When LaSc$_2$Cu (P4mm, No. 99) (on the lattice of LaY2Cu) is calculated with PBEsol (remark: without LO-TO splitting), the top optical phonon is 166 cm-1.
We ran PBEsol on Y$_5$Si (C2/m, No. 12) and found that its density is 4.510 g/cm³, its mean distance to the nearest neighbour is 3.159 Å, its lattice constant a is 6.384 Å, its lattice constant b is 3.544 Å, its lattice constant c is 15.54 Å and its β of the conventional cell is 98.24 °.